Computed values

cubic ordered Ga0.25Al0.75P in P-43m, #215, substitutional palladium impurity at the gallium site, alloy with an ordered atomic arrangement
functional: DD-RSH-CAM
distance from the Pd atom to its nearest neighbour, P (charge -2): 2.38 Å
displacement of the Pd atom from the lattice site (charge -2): 0.02 Å